Computed values

* densified SiO2 glass, one Kr atom, solute at rest in its lowest-energy site in one amorphous cell, centred 2.42 Å from the nearest atom of the solute-free host, minimum solute–host separation r(Kr–O) = 2.82 Å: r2SCAN+rVV10 (remark: the glass is a bond-switching model) highest harmonic normal-mode frequency of the gas species with the glass network fixed 150 cm^-1, 2nd highest harmonic frequency from the guest-only partial Hessian 80 cm^-1, 3rd highest harmonic frequency from the guest-only partial Hessian 70 cm^-1
* a-SiCN:H with 21 at.% H (modeled as Si46N32C26H28), one H2O molecule, one cell's permeation bottleneck, transition state, inside a 9 Si/4 C/5 N ring, center 1.42 Å from the nearest original glass atom position, tightest contact 1.71 Å from H to H: r2SCAN+rVV10 (remark: the glass is a bond-switching model; for the intact gas, which may also react with the glass) highest harmonic normal-mode frequency of the gas species with the glass network fixed 3820 cm^-1, 2nd highest harmonic frequency from the guest-only partial Hessian 3710 cm^-1, 3rd highest harmonic frequency from the guest-only partial Hessian 1580 cm^-1, 4th highest harmonic normal-mode frequency of the gas species with the glass network fixed 500 cm^-1, 5th highest harmonic normal-mode frequency of the gas species with the glass network fixed 480 cm^-1, 6th highest harmonic normal-mode frequency of the gas species with the glass network fixed 370 cm^-1